According to r2SCAN on HSE06 geometries, the (C_N + H_i) complex in hexagonal boron nitride (at the measured lattice, charge -1, spin 1/2, about C3v symmetry, nucleus: B with 3 N at 1.48 Å and 1 H at 1.55 Å, 1.55 Å from the atom with the most spin) (remark: this charge is never the stable one; in a test radical the isotropic part was over 25% off the all-electron value) has a ¹¹B isotropic HFCC of 92.3 MHz and an axial part b of the boron-11 hyperfine tensor (where A∥ = a + 2b) of 22.3 MHz.